r2SCAN gives Fr2NaGaCl5F [I4mm] ([110], [001] shear strain component = +5.4%) a total (electronic + ionic) dielectric constant of 9.3. PBEsol predicts that ordered ZnS0.75Te0.25 [I-42m] has a total (electronic + ionic) dielectric constant of 10.0. PBEsol predicts that InNbO4 [Cmcm] has a total (electronic + ionic) dielectric constant of 8.7. PBEsol gives Rb3AlH6 [Fm-3m] a total (electronic + ionic) dielectric constant of 11.7. PBEsol predicts that Sr4Zr3PbO12 [P-1] has a total (electronic + ionic) dielectric constant of 31.8. r2SCAN gives BeZn3Se4 [Pm] (under biaxial strain of +2.4% in the (010) plane) a total (electronic + ionic) dielectric constant of 9.3. r2SCAN predicts that Mg2Zn3Se5 [I-4m2] has a total (electronic + ionic) dielectric constant of 8.3. PBEsol predicts that SrPdO3 [P63mc] has a total (electronic + ionic) dielectric constant of 15.6. PBEsol gives Li2MgGeTe4 [I-4] (under biaxial strain of -1% in the (001) plane) a total (electronic + ionic) dielectric constant of 9.3. r2SCAN predicts that SrScInSnO6 [R3] has a total (electronic + ionic) dielectric constant of 12.9. PBEsol gives LiCu3TiTe4 [P-43m] a total (electronic + ionic) dielectric constant of 10.6. r2SCAN+D4 gives MgS [R3m] a total (electronic + ionic) dielectric constant of 6.2. Measurements on MgS (rock salt, Fm-3m) find a static permittivity of 11. r2SCAN+D3(BJ)-ATM gives LiBO2 [I-42d] a total (electronic + ionic) dielectric constant of 7.6. PBEsol predicts that YHfTaO6 [P42nm] has a total (electronic + ionic) dielectric constant of 31.2. PBEsol gives CsRbLi2Zn2O4 [C222] a total (electronic + ionic) dielectric constant of 15.2. r2SCAN predicts that Ag2Au2SnPbO4 [C2] (under biaxial strain of +0.5% in the (001) plane) (remark: doubtful) has a total (electronic + ionic) dielectric constant of 14.3.